DFT results

* amorphous Ga-Zn oxide (Ga:Zn = 1:2), Zn atom (bonded to 4 O; 3.68 Å from the defect) at an O vacancy (charge +2; the missing O was bonded to 1 Ga and 3 Zn; nearest metals Ga at 2.1 Å, Zn at 2.3 Å, Zn at 2.4 Å, Zn at 2.5 Å and Zn at 3.2 Å): r2SCAN (remark: not checked against measurements; a learned potential made the glass; without the cell's charged background, about 0.2 eV higher per unit of positive charge; with the core hole its sign may differ) Zn 1s BE shift (initial state only) vs. mean Zn BE of the defect-free film 0.65 eV, defect-induced initial-state shift in the Zn 1s binding energy of the same atom 0.56 eV
* amorphous Ga-Zn oxide (Ga:Zn = 1:5), Zn atom (bonded to 3 O; to 4 O without the defect; 2.33 Å from the defect) at an O vacancy (charge +2; the missing O was bonded to 2 Ga and 1 Zn; nearest metals Zn at 2.3 Å, Ga at 2.9 Å, Ga at 2.9 Å, Zn at 3.0 Å and Zn at 3.2 Å): r2SCAN (remark: not checked against measurements; a learned potential made the glass; includes a lasting rearrangement of the glass; without the cell's charged background, about 0.2 eV higher per unit of positive charge; with the core hole its sign may differ) Zn 1s BE shift (initial state only) vs. mean Zn BE of the defect-free film 0.93 eV, defect-induced initial-state shift in the Zn 1s binding energy of the same atom 0.73 eV